Formula, Symmetry, Case, Method, Result
triclinic WNbMo8, P-1, constrained to the Mo8CrW lattice, DFT (r2SCAN), electronic DOS in a window of about ±0.2 eV centered on the Fermi energy 0.493 states/eV per atom
cubic InCu2Ti, Fm-3m, constrained to the ScCu2In lattice, DFT (PBEsol), electronic DOS in a window of about ±0.2 eV centered on the Fermi energy 0.522 states/eV per atom; average band velocity magnitude at EF 4.173 10⁵ m/s
hexagonal SnNb4C2P, P-6m2, -, HISS, electronic DOS in a window of about ±0.2 eV centered on the Fermi energy 0.326 states/eV per atom
monoclinic InAg5, C2/m, -, WC, electronic DOS in a window of about ±0.2 eV centered on the Fermi energy 0.300 states/eV per atom
tetragonal Ag2RhZr, I4/mmm, -, MS2, electronic DOS in a window of about ±0.2 eV centered on the Fermi energy 0.270 states/eV per atom; average band velocity magnitude at EF 6.102 10⁵ m/s
ScHfRuPt, F-43m, on the lattice of ScHfRuCo, DFT (r2SCAN), electronic DOS in a window of about ±0.2 eV centered on the Fermi energy 0.651 states/eV per atom; average band velocity magnitude at EF 4.949 10⁵ m/s; direction-averaged ωp 5.611 eV; direction-averaged resistivity scaling figure of merit (ρ0λ) 9.482 10⁻¹⁶ Ω m²
cubic MoN, Pm-3m, -, DFT (r2SCAN), electronic DOS in a window of about ±0.2 eV centered on the Fermi energy 0.362 states/eV per atom; direction-averaged ωp 5.306 eV; direction-averaged resistivity scaling figure of merit (ρ0λ) 10.19 10⁻¹⁶ Ω m²
tetragonal Ti2CuAs3, P-4m2, constrained to the CuHf2As3 lattice, hybrid DFT (HSE06), electronic DOS in a window of about ±0.2 eV centered on the Fermi energy 0.319 states/eV per atom
Ti2AlCu, P4/mmm, -, optB86b-vdW+SOC, electronic DOS in a window of about ±0.2 eV centered on the Fermi energy 1.183 states/eV per atom
YGa2Ge2, P-3m1, -, DFT (LDA), electronic DOS in a window of about ±0.2 eV centered on the Fermi energy 0.286 states/eV per atom
LiMoOsIn, F-43m, -, DFT (r2SCAN), electronic DOS in a window of about ±0.2 eV centered on the Fermi energy 0.097 states/eV per atom
CdSnTe2, R-3m, on the lattice of PbSnTe2, DFT (r2SCAN), electronic DOS in a window of about ±0.2 eV centered on the Fermi energy 0.119 states/eV per atom
monoclinic SnSTe, C2/m, -, DFT (LDA), electronic DOS in a window of about ±0.2 eV centered on the Fermi energy 0.271 states/eV per atom
rhombohedral InTiSeS, R3m, -, optB88-vdW, electronic DOS in a window of about ±0.2 eV centered on the Fermi energy 0.595 states/eV per atom; average band velocity magnitude at EF 3.759 10⁵ m/s
tetragonal Cu2BaB2, I4/mmm, -, OFR2, electronic DOS in a window of about ±0.2 eV centered on the Fermi energy 0.337 states/eV per atom
rhombohedral VTa2WC3, R3m, -, vdW-DF-cx, electronic DOS in a window of about ±0.2 eV centered on the Fermi energy 0.427 states/eV per atom